Calculated properties

r2SCAN+rVV10 run on orthorhombic Sr₂Si in Pnma finished: Wulff shape elongation = 1.03, Wulff shape flatness = 1.06, percentage of total facet area from the dominant form in the equilibrium morphology = 19 %, average surface energy γ_avg of the Wulff particle = 0.759 J/m2, formation energy of a 5-nanometer particle = -0.283 eV atom⁻¹, equilibrium morphology sphericity = 0.95
DFT (r2SCAN) run on (221̄)-oriented La₂SnTe surface in C2/c finished: WF = 3.44 eV
DFT (PBEsol) run on (201)-oriented Ti₂AuBe₂ surface in P4/mbm finished: surface formation energy = 2.46 J/m2
DFT (r2SCAN) run on Ta₅Ge₃B in P6₃/mcm finished: formation enthalpy = -0.50 eV atom⁻¹
BEEF-vdW, on RPBE's structures run on (0001)-oriented Zr₂Se surface in P6₃/mmc, slab: large finished: H adsorption energy (BEEF-vdW) = -0.89 eV
DFT (r2SCAN) run on TaGe in Immm, (031) surface finished: surface formation energy = 1.83 J/m2
DFT (r2SCAN) run on (102)-oriented chalcopyrite MgGeAs₂ surface (remark: on (102), next to As and Ge) finished: adsorption energy ΔE_ads of H₂ dissociated into neighboring fragments, calculated with r2SCAN = -0.84 eV
DFT (r2SCAN) run on MnPd₅ in Cmmm finished: volumetric mass density = 10.92 g/cm3, cohesive energy (E_coh) = 4.22 eV atom⁻¹, DOS(EF) = 0.713 per eV per atom
DFT (r2SCAN) run on (021)-oriented ZrNb₃C₄ surface in Cmmm finished: surface formation energy = 1.60 J/m2
r2SCANh run on Sr16ZrGe15O48 in Fm-3m finished: magnetic moment per atom = 0.00 μB/atom
hybrid DFT (HSE06) run on CaMgTi2O6 in R3 finished: theoretical direct band gap = 5.35 eV, volumetric mass density = 3.86 g/cm3, signed distance to the hull of all other phases (positive above) = 27 meV atom⁻¹
DFT (r2SCAN) run on Ag₁₆Mg₈Ge₇SiO₃₂ in I4̄ finished: magnetic moment per atom = 0.00 μB/atom
r2SCAN+rVV10 run on NiIn₂Se₄ in P3̄m1 finished: mean atomic volume = 25.4 Å³/atom
hybrid DFT (HSE06) run on diamond-cubic Ge in Fd-3m finished: theoretical direct band gap = 0.77 eV
DFT (r2SCAN) run on Hf₃Nb₂Ga₃ in P6₃/mcm (remark: −3.05 eV and −3.23 eV on other faces) finished: r²SCAN ΔE_ads(F) = -3.021 eV
r2SCAN, without spin-orbit coupling, over all directions run on SrAl₂S₄ in Cccm finished: me* = 0.70 m_e
r2SCAN+rVV10 run on Sc₆Ru₇Al₁₆ in Fm3̄m finished: mean atomic volume = 16.0 Å³/atom
DFT (r2SCAN) run on Hf2Ti3Ge4 in Pnma finished: mean atomic volume = 16.8 Å³/atom
r2SCAN+rVV10 run on Ge₈Te₇Se in R3m finished: formation enthalpy = -0.05 eV atom⁻¹
hybrid DFT (HSE06) run on Mg₂AlCr₃S₈ in R3̄m finished: theoretical band gap = 2.83 eV
hybrid DFT (HSE06) run on Ti₂CuN in P6₃/mmc finished: theoretical band gap = 0.00 eV
DFT (r2SCAN) run on Ir8SiAs23 in Pm finished: bulk modulus K = 144 GPa
r2SCAN+U run on Ba₂CoO₄ in P2₁/c, Oᵢ defect finished: E_bind (single O interstitial) = -0.57 eV, lattice volume expansion due to a single oxygen interstitial = 15.0 Å^3, change in total magnetization of the cell upon insertion of one O atom = 0.00 Bohr magnetons, abs(ΔV) for one added O atom = 14.98 Å^3
r2SCAN+rVV10 run on CsAgHfSe3 in P21/m finished: mean atomic volume = 28.0 Å³/atom